Simulation summary

Calculations on NaO2Cl (C2/c) (-0.5% uniaxial strain along [001]) with DFT-r2SCAN yield an energy relative to the unstrained cell of 0.066 meV/atom and a uniaxial stress, positive in tension of -0.271 GPa. Calculations on AgNCO (P21/m) (-3% strain applied along the [100] axis) with r2SCAN+D3(BJ) yield an energy relative to the unstrained cell of 1.210 meV/atom and a uniaxial stress, positive in tension of -0.958 GPa. With DFT-PBEsol, we obtain for SiGe3 (R3m) (+3% biaxial strain in the (0001) plane) an energy relative to the unstrained cell of 20.62 meV/atom and a mean in-plane stress, positive in tension of 4.672 GPa. With DFT-r2SCAN, we obtain for rock-salt zinc(II) oxide (-0.5% strain applied along the [111] axis) an energy relative to the unstrained cell of 0.186 meV/atom and a uniaxial stress, positive in tension of -1.226 GPa. With r2SCAN+D3(BJ), we obtain for Al2In2PAsSb2 (Fmm2) (-2% uniaxial strain along [100]) an energy relative to the unstrained cell of 3.132 meV/atom and a uniaxial stress, positive in tension of -1.839 GPa. With DFT-PBEsol, we obtain for GaAl4P2As3 (I-4m2) (+0.75% strain applied along the [110] axis) an energy relative to the unstrained cell of 0.300 meV/atom and a uniaxial stress, positive in tension of 0.594 GPa. With SevenNet-0 (machine-learned potential), we obtain for Sc2HfTe4 (Cmmm) (-1% biaxial strain parallel to (001)) an energy relative to the unstrained cell of 1.264 meV/atom and a mean in-plane stress, positive in tension of -0.758 GPa. With DFT-PBEsol, we obtain for GaBP2 (R3m) (+2% biaxial strain parallel to (0001)) an energy relative to the unstrained cell of 9.125 meV/atom and a mean in-plane stress, positive in tension of 4.559 GPa.